First-principles data

D022 NbPd3 [I4/mmm], averaged over orientations, single crystal with fully diffuse surfaces / r2SCAN + a Boltzmann size-effect model (remark: not checked against measurements; its bulk resistivity comes from a calculation that missed its lab check) / square-wire resistivity at 295 K (5 nm wide) 44.1 μΩ cm / square-wire resistivity at 295 K (10 nm wide) 29.1 μΩ cm / square-wire resistivity at 295 K (20 nm wide) 21.3 μΩ cm / square-wire resistivity at 295 K (50 nm wide) 16.7 μΩ cm